Formula & Symmetry & Theory & ΔE_mix vs. P3m1 RbInBiH and P3m1 RbAlBiH [meV/atom] \\
\hline
Rb4AlIn3Bi4H4 & P3m1, No. 156 & DFT-HSE06 & 1.060 \\